Simulation summary

Compound; System; Functional; Remark; Mo 3d5/2 core-level binding energy (CLBE, Fermi-level reference, aligned to one measured peak) [eV]; Mo 3d5/2 relative binding energy (substrate line set to zero) [eV]
bare Mo(110) slab; "surface Mo atom (bonded to 10 Mo, and to S of the adsorbate; level with the adsorbate-free surface's top heavy atom; one of 3 alike) beside reacted HexSH (split into C6H13S (on Mo) and H (on Mo)), adsorbate coverage of 0.89 per nm²"; PBEsol ΔSCF on r2SCAN+rVV10 geometries; "its lab check passed, but had no case like this; other products may be lower"; 227.70; -0.19